[HSE06 ΔSCF on r2SCAN+rVV10 geometries] 4H-SiC(0001) with a monolayer of OH (one on each top Si site), N atom (in C8H26N4Zr; bonded to 2 C and Zr; one of 2 alike) of reacted Zr(NMe2)4 (turned into C8H26N4Zr (with H2 from the slab, on O)), adsorption density 1.02 nm⁻² (remark: its lab check passed, but had no case like this; an idealized termination; other products may be lower): core-level N 1s binding energy (from the vacuum level of the adsorbate-free surface, calibrated to one measured line) = 402.51 eV
[r2SCAN on HSE06 geometries] monoclinic HfO2 (space group P21/c), Al on Hf's site next to N on O's site, charge +1, spin 1/2, on the O site with 3 Hf at a mean 2.08 Å, about C1 symmetry, nucleus: Hf with 7 O at 2.03 to 2.27 Å, 4.38 Å from the atom with the most spin (remark: this charge is never the stable one): net spin on the atom (in its Voronoi cell) = 0.003 electrons
[r2SCAN+rVV10] one K atom on free-standing monolayer 1T-PtSe2 with one Se vacancy in the upper face, where it lands from below: Bader charge of K = 0.88 e, Hirshfeld moment of K = 0.01 μB, net spin moment = 1 μB, shortest K-Se distance = 3.19 Å
[scalar-relativistic r2SCAN] an isolated pair of neutral Ne and Hf atoms, lowest electronic state found, head-on collision, by centre-of-mass energy (remark: not checked against measurements; lacks spin-orbit coupling, which matters here): distance of closest approach (at 1 eV) = 2.042 Å, distance of closest approach (at 3 eV) = 1.747 Å, distance of closest approach (at 10 eV) = 1.460 Å, distance of closest approach (at 30 eV) = 1.211 Å, distance of closest approach (at 100 eV) = 0.936 Å, distance of closest approach (at 300 eV) = 0.713 Å
[r2SCAN ΔSCF on r2SCAN+rVV10 geometries] amorphous Al2O3 surface at a coverage of 7.2 OH per nm², Si atom (bonded to 4 Br, and to O of the surface) of intact adsorbed SiBr4, adsorption density 0.90 nm⁻² (remark: not checked against measurements; one small patch, and a learned potential made the glass; the surface is metastable, as it has a lower form; at best metastable, as a reacted form is lower): core-level Si 2p3/2 binding-energy shift (relative to Si bonded to 4 Br in gaseous SiBr4) = -1.45 eV, initial-state part of the Si 2p3/2 shift (relative to Si bonded to 4 Br in gaseous SiBr4) = -0.64 eV, final-state (screening) part of the Si 2p3/2 shift (relative to Si bonded to 4 Br in gaseous SiBr4) = -0.81 eV
[r2SCAN on HSE06 geometries] α-quartz O2Si, vacancy–Mg complex (v_O–Mg_Si), charge +1, spin 1/2, about C1 symmetry, nucleus: Si with 4 O at 1.59 to 1.67 Å, 1.67 Å from the atom with the most spin (remark: HSE06, which gave the structure, may spread the hole too far; the isotropic part lacks core polarization): isotropic ²⁹Si hyperfine coupling a = 30.2 MHz, axial ²⁹Si hyperfine coupling b (A∥ = a + 2b) = -0.60 MHz
[r2SCAN+rVV10//rev-vdW-DF2] reaction RuH* + H* → Ru* + H2* on Al-terminated RuAl(100) (remark: this method puts whole depositions too far uphill): reaction energy (each species adsorbed separately) = 0.64 eV
[ωB97M-V//ωB97X-D3(BJ)] the gas-phase dissociative electron attachment e⁻ + BH2(NHMe) → BH(NHMe) + H⁻ (remark: not checked against measurements): thermochemical threshold energy at 0 K = 3.81 eV
[LAK on r2SCAN geometries] a-InGaZnO4 model prepared by cooling at 270 K/ps, O atom (bonded to 1 In and 2 Zn; 3.41 Å from the defect) at an O vacancy holding one H (charge -1; as H on metal; the missing O was bonded to 1 In, 1 Ga and 2 Zn; nearest metals Ga at 1.9 Å, Zn at 2.4 Å, Zn at 2.5 Å, In at 2.9 Å and Ga at 3.4 Å) (remark: such values missed their lab check; a learned potential made the glass; it may ionize in a larger cell; metals trap two of the electrons, and in HSE06 such forms are almost never as stable as charge +1): quadrupole coupling C_Q of ¹⁷O = 4.08 MHz
[r²SCAN] AlNi (space group Pm-3m, No. 221), unsupported 1.21-nm-thick nanosheet with (110) faces, made, 6 atomic planes, ordered array of 8.6 H adatoms per nm² on the upper surface: height of H above the film's highest atom = 0.90 Å, shortest distance from adsorbed H to Ni = 1.70 Å
[r²SCAN] a-In–Ga–Zn–O with cation ratio In:Ga:Zn = 3:1:1, In atom (bonded to 5 O; 3.57 Å from the defect) at interstitial H (charge -1; as a hydroxyl; nearest metals In at 2.4 Å, In at 2.5 Å, In at 2.9 Å, Ga at 2.9 Å and Ga at 3.3 Å) (remark: not checked against measurements; a learned potential made the glass; metals trap two of the electrons, and in HSE06 such forms are almost never as stable as charge +1; without the cell's charged background, about 0.2 eV higher per unit of positive charge; with the core hole its sign may differ): initial-state In 1s binding-energy shift (relative to its element's mean in the defect-free film) = -0.10 eV, initial-state In 1s binding-energy shift (relative to the same atom without the defect) = -0.07 eV
[harmonic transition-state theory on rev-vdW-DF2] CH3N(CH2)NH2(ads) → CH3N(CH)NH2(ads) + H(ads) on the Co(0001) surface (remark: this method missed its lab check on barriers): log10 of the forward rate constant in s⁻¹ (200 °C) = 9.1, log10 of the forward rate constant in s⁻¹ (300 °C) = 9.9, log10 of the forward rate constant in s⁻¹ (400 °C) = 10.4, log10 of the backward rate constant in s⁻¹ (300 °C, per site at unit coverages) = 7.7